DFT results

With HSE, we obtain for a native O interstitial (O$_\text{i}$) in glassy TeO$_{2}$ (mean over sites, Fermi level at the valence band's top, against O2 molecules) (remark: this method failed its lab check; a learned potential made the glass) a formation energy for q = 0 of 0.22 eV, a formation energy for q = -1 of 2.38 eV and a formation energy for q = -2 of 3.39 eV.
Calculations on C at an interstitial site (C$_\text{i}$) in glassy InGaZnO$_{4}$ (mean over sites, Fermi level at the valence band's top, against graphite) with r²SCAN (remark: the same calculation in HSE06 failed its lab check; a learned potential made the glass; only 3 of 6 sites gave a value) yield a formation energy for q = -1 of 5.96 eV and a formation energy for q = -3 of 11.51 eV.
With r²SCAN, we obtain for Ta-site Cd (CdTa) in glassy Ta$_{2}$O$_{5}$ (mean over sites, Fermi level at the valence band's top, against hcp Cd and bcc Ta) (remark: the same calculation in HSE06 failed its lab check; a learned potential made the glass) a formation energy for q = -1 of 10.89 eV, a formation energy for q = -2 of 12.49 eV and a formation energy for q = -3 of 13.35 eV.
With r²SCAN, we obtain for Zr-site Bi (BiZr) in glassy ZrSiO$_{4}$ (mean over sites, Fermi level at the valence band's top, against rhombohedral Bi and ω-Zr) (remark: the same calculation in HSE06 failed its lab check; a learned potential made the glass) a formation energy for q = +1 of 7.83 eV, a formation energy for q = 0 of 8.50 eV, a formation energy for q = -1 of 9.14 eV and a formation energy for q = -2 of 13.31 eV.
Calculations on an O vacancy (VO) in glassy Ga$_{2}$O$_{3}$ (mean over sites, Fermi level at the valence band's top, against O2 molecules) with r²SCAN (remark: the same calculation in HSE06 failed its lab check; a learned potential made the glass) yield a formation energy for q = +2 of -0.51 eV, a formation energy for q = +1 of 2.16 eV, a formation energy for q = 0 of 3.74 eV, a formation energy for q = -1 of 7.40 eV and a formation energy for q = -2 of 10.43 eV.
Calculations on Al-site Si (SiAl) in glassy AlN (mean over sites, Fermi level at the valence band's top, against Si and fcc Al) with r²SCAN (remark: the same calculation in HSE06 failed its lab check in oxides; a learned potential made the glass) yield a formation energy for q = +1 of -0.76 eV, a formation energy for q = 0 of 1.53 eV and a formation energy for q = -1 of 3.51 eV.
Calculations on Si-site Fe (FeSi) in glassy SiO$_{2}$ (mean over sites, Fermi level at the valence band's top, against bcc Fe and Si) with r²SCAN (remark: the same calculation in HSE06 failed its lab check; a learned potential made the glass) yield a formation energy for q = +1 of 5.87 eV, a formation energy for q = 0 of 6.19 eV, a formation energy for q = -1 of 8.38 eV and a formation energy for q = -2 of 14.72 eV.
With r²SCAN, we obtain for Hf-site Nb (NbHf) in glassy HfO$_{2}$ (mean over sites, Fermi level at the valence band's top, against bcc Nb and hcp Hf) (remark: the same calculation in HSE06 failed its lab check; a learned potential made the glass) a formation energy for q = +1 of 0.29 eV, a formation energy for q = 0 of 3.35 eV and a formation energy for q = -1 of 7.09 eV.
Calculations on F at an interstitial site (F$_\text{i}$) in glassy Si$_{2}$N$_{2}$O (mean over sites, Fermi level at the valence band's top, against F2 molecules) with HSE (remark: this method failed its lab check in oxides; a learned potential made the glass; the carrier often lies away from the defect) yield a formation energy for q = 0 of -2.10 eV.
With r²SCAN, we obtain for Al-site Co (CoAl) in glassy LaAlO$_{3}$ (mean over sites, Fermi level at the valence band's top, against fcc Co and fcc Al) (remark: the same calculation in HSE06 failed its lab check; a learned potential made the glass) a formation energy for q = +1 of 4.85 eV, a formation energy for q = 0 of 5.54 eV, a formation energy for q = -1 of 7.34 eV and a formation energy for q = -2 of 10.91 eV.
Calculations on Y-site Co (CoY) in glassy Y$_{2}$O$_{3}$ (mean over sites, Fermi level at the valence band's top, against fcc Co and hcp Y) with r²SCAN (remark: the same calculation in HSE06 failed its lab check; a learned potential made the glass) yield a formation energy for q = +1 of 6.23 eV, a formation energy for q = 0 of 6.72 eV, a formation energy for q = -1 of 8.20 eV and a formation energy for q = -2 of 11.32 eV.
Calculations on Yb on Zr's site in amorphous ZrO2 (mean over sites, Fermi level at the valence band's top, against fcc Yb and ω-Zr) with r²SCAN (remark: the same calculation in HSE06 failed its lab check; a learned potential made the glass; a lower structure may be missing) yield a formation energy for q = 0 of 3.04 eV.